Calculated properties

chromium solute at the Σ11[1-10](113) symmetrical tilt grain boundary in face-centered cubic rhodium, Γ = 1/0.84 atoms/nm² | DFT (PBEsol) (remark: the same calculation in r2SCAN missed its lab check) | E_seg at the most favorable segregation site, relative to a substitutional site in bulk Rh (negative if bound) -0.03 eV